Calculated properties

AlPS3Se [#1] by GGA-PBEsol -> static ε_r 8